Simulation summary

## ScGaO3 (C2/m)
r²SCAN results
hole mass in the heaviest direction: 10.04 mₑ
holes' distance to the next band at their edge: 0.28 eV
holes' least distance to the next band, among the states near their edge: 0.22 eV
distance from the holes' edge to the other spin's: 0.00 eV

## Sc3IrO6 (R-3)
r²SCAN results
hole mass in the heaviest direction: 4.69 mₑ
holes' distance to the next band at their edge: 0.05 eV
holes' least distance to the next band, among the states near their edge: 0.00 eV
distance from the holes' edge to the other spin's: 0.00 eV

## alpha-PbO2-type GeO2 (Pbcn)
r²SCAN results
hole mass in the heaviest direction: 12.72 mₑ
holes' distance to the next band at their edge: 0.15 eV
holes' least distance to the next band, among the states near their edge: 0.00 eV
distance from the holes' edge to the other spin's: 0.00 eV